| Crystal | Symmetry | System | Functional | Remark | Total magnetic moment per atom [Bohr magnetons per atom] | lab value |
|---|---|---|---|---|---|---|
| L12-ordered Pt3Cr | - | - | HSE06 hybrid DFT | - | 0.7 | saturation moment per atom = 0.545 μB (Cu3Au type, 0 K, ordered state) |
| monoclinic Co2La2O5 | C2/c | - | GGA-PBEsol | - | 0.3 | - |
| Fe2Pt2Pd5 | C2/m | (010) surface, 5.7 Å film | HISS | doubtful: the cells may be in different spin or electronic states, so their differences needn't come from the stated change | 1.0 | - |
| cubic MnCs2Br6 | Fm-3m | (111) surface plane, 12.2 Å thick | r2SCAN meta-GGA | - | 0.3 | - |
| trigonal NiCoFeMn | P3m1 | (11-20) surface plane, 7.3 Å thick | GGA-PBEsol | doubtful: the cells may differ in a second way, such as a distortion that only some of them made, so their differences needn't come from the stated change | 1.0 | - |
| monoclinic Pb2RuSrO6 | P21/c | (001) surface plane, 4.1 Å thick | GGA-PBEsol | - | 0.0 | - |
| Al4CoRu3 | - | (100)-oriented slab, film thickness ~8 Å, {110}-oriented with respect to the parent cubic axes, Cu in place of the outermost Al | GGA-PBEsol | doubtful | 0.2 | - |
| orthorhombic Zn2Fe | Cmcm | - | r2SCAN meta-GGA | - | 0.8 | - |
| Cu2MnRb2Te4 | - | (110)-oriented slab, approximately 8 Å thick, indexed in the ordered unit cell, with S on the outermost Te sites | HSE06 hybrid DFT | - | 0.3 | - |
| orthorhombic Co3Fe2Mn | Cmmm | (010) surface plane, 8.0 Å thick | SOGGA | - | 2.2 | - |
| Ag3Co3Al2 | Pm | - | GGA-PBEsol | - | 0.4 | - |
| monoclinic MnLiF4 | P21/c | (010) surface plane, 9.3 Å thick | HSEsol | - | 0.7 | - |